Computed values

According to GGA-PBEsol, a (110)-oriented Al4AgNi3 surface (P4/mmm) (4.1 Å thick) has a surface energy of 1.6 J/m². At the EAM (force field) level, a (100)-oriented Au3Pt surface (I4/mmm) (8.2 Å thick) shows a surface energy of 0.6 J/m².